## wurtzite MgTe, +3.6% shear deformation between [11̄00] and [112̄0]
HSE03 results
calculated minimum direct band gap: 3.041 eV
hole effective mass (harmonic mean over directions): 0.485 m₀
lab value: unstrained MgTe (β, wurtzite, P63mc): band gap = 3.49 eV (direct)

## monoclinic CBr₄ [C2/c], under an applied pressure of 4 GPa
LDA results
calculated E_gap: 2.34 eV

## Pd3Cu3Ga2 [Pmmm]
PET-OMat-S (machine-learned potential) results
remark: without LO-TO splitting
top zone-centre optical mode: 219 cm⁻¹

## SiSe [Cmc21]
HSE06 results
calculated minimum direct band gap: 1.199 eV

## AlW₈ [I4/mmm]
EAM (force field) results
c44: 131.6 GPa
Poisson's ratio from the Hill-averaged bulk and shear moduli: 0.283
aggregate compressional wave velocity VP: 4.957 km s⁻¹
polycrystalline transverse sound velocity: 2.727 km s⁻¹
Debye temperature (elastic): 358.3 K

## MgCr2Pd9 [I4/mmm]
PET-OMat-S (machine-learned potential) results
remark: not the ground state
ΔEf: -0.21 eV/atom

## HfCrRuAl [F-43m], spins up-up-down-down
HSE06 results
remark: doubtful
calculated E_gap: 0.85 eV

## Mn₂CoAl₃ [P4/mmm], biaxial ε∥ = +3%, (001) plane
PBEsol results
magnetic moment: 0.60 Bohr magnetons per atom

## CsAuC₂ [P4₂/mmc]
PBEsol results
effective mass of electrons: 0.35 m₀

## GeNH₆F [R3m]
HSE06+BSE results
binding energy of the first direct exciton: 1.059 eV
optical gap (lowest bright exciton): 5.582 eV
refractive index n at 589 nm with electron-hole interaction: 1.672

## Al₅CuSe₆S₂ [R3m]
BLYP results
hole effective mass (harmonic mean over directions): 0.877 m₀

## InScB₂N₄ [P3m1]
LDA results
remark: without LO-TO splitting
top zone-centre optical mode: 1191 cm⁻¹

## InAlO₃ [R3c]
HSE06 results
average volume per atom: 10.2 Å^3/atom

## GeH₃BCl₅AsSi [P2₁/m], under an applied pressure of 1 GPa
evGW@r²SCAN results
calculated E_gap: 5.36 eV

## Pb₅CdSe₃S₃ [P4/mmm]
LDA results
ΔEf: -0.53 eV/atom

## rutile VO₂ [P4₂/mnm], two-up, two-down spin sequence
r²SCAN results
calculated E_gap: 0.00 eV
lab value: VO2 (P21/c): band gap = 0.6 eV (298 K)

## W₃Ni [Pm3̄n]
PBEsol results
crystal density: 17.54 g/cm3
mean distance to the closest neighbouring atom: 2.507 Å
cell parameter a: 4.871 Å
average nearest-neighbor distance at the 14-coordinate W site: 2.830 Å

## CsLi2AsO4 [I-42m]
HSE06 results
remark: doubtful: two programs disagree under PBEsol
length of lattice vector c: 7.677 Å

## TiCr₂S₆ [C2/m]
rVV10 results
magnetic moment: 0.48 Bohr magnetons per atom

## VCo₅Ga₆ [Immm], +3% biaxial strain parallel to (010), zero out-of-plane strain
PBEsol results
calculated E_gap: 0.00 eV

## Ti₂Cu₃ [I4/mmm], biaxial ε∥ = +1%, (001) plane
HISS results
remark: doubtful: the k-mesh, or the interpolation on it, may be too coarse
magnetic moment: 0.39 Bohr magnetons per atom

## V₂MoZrN₄ [P6̄m2]
HSE06 results
compression modulus: 327 GPa

## AsSeCl [P21/m]
vdW-DF2 results
effective mass of electrons: 0.32 m₀

## TlCdCrI6 [P312]
rSCAN results
remark: doubtful: it includes the strain energy of another functional's geometry
ΔEf: -0.80 eV/atom